## rhombohedral YOF, point defect Li_Y
DFT-r2SCAN results
closest lithium–oxygen distance, charge state 0: 1.95 Å
magnitude of the Li displacement from its lattice site for defect charge 0: 0.47 Å